First-principles data

O vacancy near the o-Hf₀.₅Zr₀.₅O₂(100)/a-SiO₂ interface, in orthorhombic Hf₀.₅Zr₀.₅O₂, 1.8 Å from interface 2, at a mixed 1Hf/2Zr coordinated site by DFT-r2SCAN (remark: one site in one model; not converged with the cell's size; the same calculation in HSE06 missed its lab check) -> defect charge transition energy (+2/+1) above the valence band edge of orthorhombic Hf₀.₅Zr₀.₅O₂ 3.05 eV